{"formula": "interstitial O at the metastable form of the coincidence interface of Si-terminated NiSi2(111) with O-terminated α-quartz SiO2(0001)", "case": "1 solute per 0.88 nm², 7:4 surface unit cell match, twist angle 19.1°, SiO₂ strain 2.4% and 2.4%", "xc": "r²SCAN", "remark": "not checked against measurements; an idealized interface, with no sites tried inside the SiO2; the partner has distorted; the clean interface may be only metastable; the conductor would break within itself first; the fracture surfaces are metastable; the bare oxygen-rich face may have a lower form", "E_seg,FS (interstitial site in bulk NiSi₂, solute on the NiSi₂ fracture surface, negative if favourable) [eV]": -3.16}
{"formula": "interstitial C at the coincidence interface of Si-terminated NiSi2(111) with Ti-terminated TiN(111)", "case": "1 solute per 0.88 nm², 7:12 surface unit cell match, twist angle 10.9°, TiN strain -2.8% and -2.8%", "xc": "r²SCAN", "remark": "not checked against measurements; an idealized interface, with no sites tried inside the TiN; the conductor would break within itself first", "E_seg,FS (interstitial site in bulk NiSi₂, solute on the NiSi₂ fracture surface, negative if favourable) [eV]": -1.34}